Simulation summary

formula, symmetry, case, theory, remark, smallest-magnitude principal value of the ⁴⁵Sc hyperfine tensor [MHz], intermediate-magnitude principal value of the ⁴⁵Sc hyperfine tensor [MHz], largest-magnitude principal ⁴⁵Sc HFCC [MHz], core-polarization contribution to the ⁴⁵Sc isotropic hyperfine coupling constant [MHz]
hexagonal gallium nitride, -, "Mn–Sc defect pair (Mn_Ga–Sc_Ga), charge +2, spin 1, about Cs symmetry, nucleus: Sc with 4 N at 2.04 to 2.14 Å, part of the defect, 3.18 Å from the atom with the most spin", HSE, transition-metal guests' couplings missed their lab check, 7.24, 8.48, 10.3, -0.55
HfO2, Pca21, "Sc on Hf's site next to Zr on Hf's site, charge 0, spin 1/2, about C1 symmetry, nucleus: Sc with 7 O at 2.11 to 2.30 Å, part of the defect, 2.16 Å from the atom with the most spin", HSE, transition-metal guests' couplings missed their lab check; the electron may be partly the host's own, -14.1, -14.6, -15.2, 1.43